First-principles data

With transition-state theory on optB88-vdW//r2SCAN+rVV10, we obtain for the reaction HfCl4 → HfCl3* + Cl* on H/Co(0001) (θ = 1 ML, fcc hollows) (cell footprint 0.84 nm², gas pressure set to 10 Pa) (remark: r2SCAN+rVV10 missed its lab check on sticking probabilities; a higher saddle may lie on the way; another reaction may be faster) an activation energy of the reaction from the adsorbed state, from the local Arrhenius slope at 250 °C of 0.99 eV, a log k (base 10, k in s⁻¹) for the surface reaction from the adsorbed state at 250 °C of 1.9, a lg(k_rev/s⁻¹), T = 250 °C of 11.9 and a log10 of forward reaction events per site per second at 250 °C, disregarding the reverse reaction of -5.8.

Calculations on the reaction Si2Cl6 → Si(SiCl3)Cl2* + Cl* on bare Cu(111) (0.88 nm² cell, gas at 10 Pa) with transition-state theory on r2SCAN+rVV10 (remark: this method missed its lab check on sticking probabilities; a lower, reacted state exists; with estimated vibrations) yield an activation energy of the reaction from the adsorbed state, from the local Arrhenius slope at 250 °C of 0.66 eV, a lg(A/s⁻¹) for the forward reaction of the adsorbed reactant, T = 250 °C of 12.8, a log k (base 10, k in s⁻¹) for the surface reaction from the adsorbed state at 250 °C of 6.5, a lg(k_rev/s⁻¹), T = 250 °C of -7.3 and a log10 of the reactive sticking coefficient at 250 °C of -5.0.